crystal	space group	system	method	result	observed
Li6OTe2	P-3m1, No. 164	-	mBJ	harmonic average of the effective mass of holes over crystal directions 0.558 m_e	-
TiWNbC3	P3m1	-	PBEsol	bulk modulus B 324 GPa	-
FrBiF6	R-3, No. 148	-	r2SCAN+SOC	atomic volume 19.6 Å^3/atom	-
HgAg2SiS4	I-42m, No. 121	-	PET-OMAD-S (machine-learned potential)	formation energy per atom -0.35 eV per atom	-
Sb4Se3	R-3m, No. 166	+1% axial strain in the [1-100] direction	r2SCAN+D3(BJ)	strain energy 0.526 meV atom⁻¹; uniaxial stress σ (positive in tension) 0.600 GPa	-
CaWO4 (calcium tungstate)	I41/a, No. 88	-0.75% (001) biaxial strain	HSE06+BSE	E_b^exc of the direct-exciton ground state 1.405 eV; photon energy of the first optically allowed exciton resonance 4.611 eV; index of refraction at 589 nm (excitons included) 2.053	unstrained CaWO4 (scheelite, I41/a): refractive index = 1.92 (at 589 nm, mean index)
Ti4C2SnP	P-6m2, No. 187	-	PBEsol	electron-phonon resistivity at 300 K 17.1 μΩ·cm	-
SbN2SeS	C2/m, No. 12	-	LDA	atomic volume 22.4 Å^3/atom	-
MgHgZn2Se4	I-42m	-	r2SCAN	length of lattice vector a 5.819 Å; cell parameter along the c axis 11.89 Å; density ρ 5.541 g cm⁻³; average nearest-neighbour interatomic distance 2.505 Å; average nearest-neighbor distance around Se (CN = 4) 2.540 Å	-
TiZn2Sn	P4/mmm, No. 123	-	PBEsol	softest optical mode frequency at q = 0 (negative if unstable) 109.2 cm-1; 300 K lattice-scattering resistivity in the basal plane 9.078 μΩ·cm; phonon-limited electrical resistivity ρ_c at 300 K 10.29 μΩ·cm; λ 0.167; electron mean free path λ (300 K) 16.93 nm	-
ordered Ta0.5Nb0.5Rh2Al3	I4/mmm, No. 139	-	r2SCAN	length of lattice vector a 4.164 Å; cell parameter along the c axis 19.82 Å; density ρ 8.188 g cm⁻³; average nearest-neighbour interatomic distance 2.611 Å	-
Mg2GaPN4	Pmn21, No. 31	+1.6% (001) biaxial strain	r2SCAN+D3(BJ)	softest optical mode frequency at q = 0 (negative if unstable) 154.5 cm-1; mean clamped-ion dielectric constant 4.392; orientationally averaged refractive index in the long-wavelength limit 2.096	-
ordered Sc0.5Al0.5N	R-3m, No. 166	-	HSE06	theoretical E_g^dir 3.872 eV	-
AuCuIn4	P4/mmm, No. 123	+1% (110) biaxial strain	r2SCAN	softest optical mode frequency at q = 0 (negative if unstable) 64.86 cm-1	-
Ti3RhAl3Sn2	P-62m, No. 189	-	PET-OMat-S (machine-learned potential)	softest optical mode frequency at q = 0 (negative if unstable) 94.68 cm-1	-
SrSbNO2	Ima2, No. 46	-	mBEEF	atomic volume 13.3 Å^3/atom	-